First-principles data

monoclinic HfO2 in P21/c, C on O's site next to interstitial Li, charge 0, spin 1/2, on the O site with 4 Hf at a mean 2.20 Å, about C1 symmetry, nucleus: Hf with 6 O at 2.03 to 2.25 Å and 1 C at 2.31 Å, 2.31 Å from the atom with the most spin | HSE06 hybrid DFT | Voronoi spin population of the atom 0.096 electrons | s contribution to the site's PAW-sphere spin magnetisation 0.003 electrons | l = 1 component of the spin population in the atom's PAW sphere 0.010 electrons | Nd↑ − Nd↓ in the atom's PAW sphere 0.074 electrons
4H-silicon carbide, Mg_{Si}–S_{C} complex, 4H polytype, charge +1, spin 1/2, on the quasi-cubic site of C and the quasi-cubic site of Si, about C1 symmetry, nucleus: C with 4 Si at 1.88 to 1.90 Å, 2.84 Å from the atom with the most spin | r²SCAN on HSE06 geometries | Voronoi spin population of the atom 0.089 electrons